{"compound": "marcasite-type OsP₂", "system": "+1.6% [010] uniaxial strain", "method": "r2SCAN", "remark": "without LO-TO splitting", "highest zone-center phonon frequency [cm⁻¹]": 525}
{"compound": "HfO₄Si", "space_group": "P2₁/c, monoclinic", "method": "HSE06@PBE", "calculated smallest direct gap [eV]": 5.030}
{"compound": "ordered Sn₀.₅Ge₀.₂₅Si₀.₂₅Se₂", "space_group": "Cmm2, orthorhombic", "method": "HSEsol", "calculated band gap [eV]": 0.00}
{"compound": "NaO₄Zn", "space_group": "P2/m, monoclinic", "system": "under uniaxial strain of +1.5% in the [010] direction, other dimensions fixed", "method": "PBEsol", "density of states within about 0.2 eV of the Fermi level [states/eV per atom]": 0.773, "energy relative to the unstrained cell [meV/atom]": 0.734, "uniaxial stress, positive in tension [GPa]": 1.712}
{"compound": "CCrNTi", "space_group": "Cm, monoclinic", "method": "PET-OMat-S (machine-learned potential)", "shear modulus (Hill average) [GPa]": 104.7, "Young's modulus (Hill average) [GPa]": 271.2, "Poisson's ratio (Hill average)": 0.296, "longitudinal speed of sound in a polycrystal [km/s]": 8.064, "transverse speed of sound in a polycrystal [km/s]": 4.343, "elastic Debye temperature [K]": 683.6}
{"compound": "InS", "system": "sheet, +0.8% uniaxial strain in its plane, at right angles to a shortest lattice vector", "method": "PBEsol", "ionization potential [eV]": 6.38}
{"compound": "CSi₃", "space_group": "P4̄m2, tetragonal", "method": "WC", "density of states within about 0.2 eV of the Fermi level [states/eV per atom]": 0.120}
{"compound": "AgNi₂Sn", "space_group": "Fm3̄m, cubic", "system": "biaxial ε_∥ = +1.6%, (111) plane", "method": "PBE", "density of states at the Fermi level [states/eV per atom]": 0.603, "mean Fermi velocity [10⁵ m/s]": 5.930, "energy relative to the unstrained cell [meV/atom]": 5.450, "mean in-plane stress, positive in tension [GPa]": 3.687}
{"compound": "wurtzite GaSb", "space_group": "P63mc", "system": "-2% biaxial strain in the (10-10) plane", "method": "PBEsol", "energy relative to the unstrained cell [meV/atom]": 8.214, "mean in-plane stress, positive in tension [GPa]": -2.309}
{"compound": "Pt₂SSe₅Sn", "system": "isolated sheet", "method": "PBE", "calculated smallest direct gap [eV]": 1.278}
{"compound": "HfPtSe₄", "space_group": "P2/m, monoclinic", "method": "MACE-MPA-0+D3(BJ) (machine-learned potential)", "shear modulus (Hill average) [GPa]": 17.60, "Young's modulus (Hill average) [GPa]": 46.37}
{"compound": "Al₃AsP₂", "space_group": "P3m1, trigonal", "method": "rSCAN", "mean electron effective mass [electron masses]": 0.33}
{"compound": "AlLa₆Sn", "space_group": "P4/mmm, tetragonal", "method": "PBEsol", "density [g/cm³]": 6.848, "mean distance to the nearest neighbour [Å]": 3.459, "lattice constant a [Å]": 4.915, "lattice constant c [Å]": 9.829, "mean distance from the Sn site to its 12 nearest neighbours [Å]": 3.490}
{"compound": "Nb₂S₇Sr₃", "space_group": "C2/m, monoclinic", "method": "optB88-vdW", "remark": "doubtful: it includes the strain energy of another functional's geometry", "formation energy [eV per atom]": -1.78}
{"compound": "GaB3N2As2", "space_group": "Cm", "method": "GFN1-xTB (tight binding)", "volume [Å³ per atom]": 13.0}
{"compound": "cubic double perovskite CdO₆Sr₂W", "space_group": "Fm3̄m, cubic", "method": "PET-OMat-S (machine-learned potential)", "volume [Å³ per atom]": 14.5}